Calculated properties

Within RPBE on r2SCAN+rVV10 geometries, a wurtzite AlN(0001) thin film sandwiched between HfN(110) electrodes under short-circuit conditions (8 cation planes thick, rock-salt HfN strained to fit the film, abrupt single-domain model) (remark: the same calculation in HSE06 missed its lab check) is found to have an electron barrier (interface that the polarization points away from) of 2.43 eV, an electron barrier (interface that the polarization points toward) of 1.41 eV, a hole barrier (interface that the polarization points away from) of 1.87 eV and a hole barrier (interface that the polarization points toward) of 2.89 eV.

Within a mean-field microkinetic model on RPBE//rev-vdW-DF2 (worse than guessing on published processes), AB-type thermal ALD of Rh on the Rh(100) surface (A = Rh(hfac)(CO)2, B = SiH4) (doses: 10 Pa for 2 s then 100 Pa for 10 s, with 5 s purges, hfac: hexafluoroacetylacetonate) (remark: this model missed its lab check; the model has no sink for the precursor's carbon, so any that stays limits growth; no growth of Rh, with solid Si favoured; that may be false, as this functional puts deposition too far uphill) is found to have a net Rh growth per cycle (100 °C) of 0.00 atoms/nm², a net Rh growth per cycle (200 °C) of 0.00 atoms/nm², a net Rh growth per cycle (300 °C) of 0.00 atoms/nm² and a net Rh growth per cycle (400 °C) of 0.00 atoms/nm².